Simulation summary

crystal & case & method & remark & result \\
\hline
amorphous InGaZnO4 with 6.9 OH per nm² & intact adsorbed In(NMe2)3, coverage 0.86 per nm² & r²SCAN on r²SCAN+rVV10 geometries & one small patch, and a learned potential made the glass; the surface is metastable, as it has a lower form & change in the vacuum energy level from the adsorbate-free to the adsorbate-covered surface -0.98 eV \\
gas-phase dissociation Ni(allyl)(hfac)⁺ (rearranged) → Ni(hfac)⁺ + allyl & hfac: hexafluoroacetylacetonato & ωB97M-V//ωB97X-D3(BJ) & not checked against measurements & dissociation energy at 0 K 2.52 eV \\
the reaction Ir(acac)* + H* → Ir* + Hacac* on Ir(100) & Hacac: acetylacetone (enol), acac: acetylacetonate & optB88-vdW//rev-vdW-DF2 & the same calculation in rev-vdW-DF2 missed its lab check; the saddle is only one stage's, and another may be higher; DFT didn't follow the whole path & E$_a$ relative to separately adsorbed reactants 1.35 eV \\
SiO$_2$ (amorphous, densified) & reaction Si-O + HCl → Si-Cl + H-O of one molecule with one Si-O bond, at one 1.65 Å bond picked for a low product, with the attacked Si bonded to 4 O, and the leaving O to 2 Si at an angle of 123° to the bond, in the product & r²SCAN+rVV10 & the glass is a bond-switching model & Bader atomic charge Q of the attacked silicon centre 3.20 e; leaving O Bader charge -1.48 e; Bader charge of the chlorine from the molecule -0.76 e; net atomic charge of the transferred H from Bader analysis 0.68 e \\
amorphous MgSiO3 & one Kr atom, at one cell's lowest site, centred 2.23 Å from the nearest atom of the undisturbed glass, closest contact Kr to O 2.92 Å & PBE0-D3(BJ) on r²SCAN+rVV10 geometries & not checked against measurements; a learned potential made the glass; bonds of the glass change & ΔE$_{sol}$ (free gas → dissolved state, negative if exothermic) 0.32 eV \\
Si-Si bond scission of the silicon model cluster SiH$_3$-SiH$_3$ by F⁻ in water & 4 further explicit waters, etchant at 1 mol/L, associative path & ωB97M-V/SMD//B3LYP-D4 & this method missed its lab check; the change with temperature is unreliable; rough, as its top isn't a saddle & free energy of activation ΔG$_{act}$ (80 °C, max. rise from reactants or any prior minimum) 90.0 kJ/mol; decadic logarithm of the Eyring–Polanyi rate per bond in s⁻¹ at 80 °C with etchant at 1 mol dm⁻³ -0.4 \\
(0001)-oriented β-Si$_3$N$_4$ with 6.0 NH$_2$ and 6.0 NH surface species per nm² & band of the antisymmetric N-H stretch of weakly hydrogen-bonded NH2 bonded to Si (one mode per cell) at the reacting site before the step N-H* + B2H6 → N-B2H5* + H2, 1.5 nm² cell & r²SCAN+rVV10 & such values missed their lab check in r2SCAN+rVV10; rough for a hydrogen-bonded group & ν$_{anh}$ (Morse estimate) 3442 cm-1 \\
pristine Al(111) & surface Al atom (bonded to 9 Al, and to Ga of the adsorbate; level with the adsorbate-free surface's top heavy atom; one of 3 alike) beside the adsorbed product of the step GaMe3 → GaMe2* + Me*, coverage 0.91 per nm² & r²SCAN on r²SCAN+rVV10 geometries & the product may have lower forms & ground-state Bader charge of Al 0.07 e; atoms-in-molecules (AIM) charge on Al with the core vacancy present and its charge counted -1.36 e; max–min spread in initial-state Al 2p3/2 chemical shifts among like atoms 0.16 eV \\
product complex of the gas-phase ligand exchange TiH(N(CH3)2)2Cl + SiH4 → TiH2(N(CH3)2)2 + SiH3Cl & singlet & ωB97X-D3(BJ) & - & Si-Cl bond distance (bond that forms during the reaction) 2.13 Å; Mayer bond order (MBO) of the Si–Cl bond created during the reaction 1.03 \\
monoclinic hafnium(IV) oxide & substitutional W on the Hf site neighboring substitutional Al on the Hf site, charge 0, spin 1/2, about C1 symmetry, nucleus: O with 1 W at 1.99 Å and 2 Hf at 2.09 to 2.15 Å, 1.99 Å from the atom with the most spin & DD-PBE0 on HSE06 geometries & - & ¹⁷O isotropic hyperfine coupling constant -1.01 MHz; ¹⁷O anisotropic hfi parameter (A∥ − a)/2 -4.63 MHz; eQV_zz/h at the ¹⁷O nucleus -2.93 MHz; local spin population from Voronoi analysis 0.032 electrons \\
bare Si(111), with adatoms and rest atoms (2×2) & surface Si atom (bonded to 4 Si; 1.9 Å below the adsorbate-free surface's top heavy atom; one of 2 alike) beside reacted InMe3 (split into CH3In (on Si) and 2 × CH3 (on Si)), coverage 0.65 per nm² & r²SCAN on r²SCAN+rVV10 geometries & the real surface's full reconstruction is left out; other products may be lower & ground-state Bader charge of Si 0.00 e; atoms-in-molecules (AIM) charge on Si with the core vacancy present and its charge counted -1.42 e \\
hexagonal gallium mononitride & vacancy on the N sublattice neighboring substitutional P on the N site, charge 0, Cs symmetry, local vibrational mode: the highest of 3, mainly a stretch of Ga-P, in a phonon gap & DFT (r2SCAN) & its lab check passed, but had no case like this & harmonic wavenumber ν̃ 466 cm-1 \\
gaseous GaMe2(NMe3) & name: dimethyl(trimethylamine)gallium & binary-encounter-Bethe (BEB) theory on Hartree-Fock orbitals with an ωB97M-V threshold & this method missed its lab check & peak electron-impact TICS 19.9 Å² \\
a Ga vacancy near the interface of HfO2 on GaN(0001) & 3.5 Å into the GaN from interface 1, the Ga face, (0001), of GaN against HfO2, at a site bonded to 4 N, Fermi level at the VBM of GaN, against α-Ga & DFT (r2SCAN) & one site in one model; the defect moves or rebonds away from this site; includes a wider rearrangement of the stack; not converged with the cell's size; an unsure charge correction; not checked against measurements & formation energy, charge state +4 4.03 eV \\
interstitial H near the interface of orthorhombic Hf0.5Zr0.5O2(100) on amorphous SiO2 & 6.2 Å into the orthorhombic Hf0.5Zr0.5O2 from interface 2, bonded to 1 O at charge +1, bonded to 1 Hf + 1 Zr at charge -1 & HISS & one site in one model; a metastable level in HSE06; the H stays a proton, with its electrons on the stack's own atoms; the same calculation in HSE06 missed its lab check & Fermi energy, from the orthorhombic Hf$_{0.5}$Zr$_{0.5}$O$_2$ VBM, at which charge states 0 and -1 are equally stable 3.05 eV \\
In-Zn-O in the amorphous phase (In:Zn at. ratio 1:1) & O atom (bonded to 3 In; 2.91 Å from the defect) at interstitial H (charge +1; as a hydroxyl; nearest metals In at 2.6 Å, Zn at 2.6 Å, In at 2.6 Å, In at 2.7 Å and In at 3.2 Å) & LAK on r²SCAN geometries & such values missed their lab check; a learned potential made the glass & ¹⁷O quadrupole coupling C_Q (eQV_zz/h) 4.99 MHz \\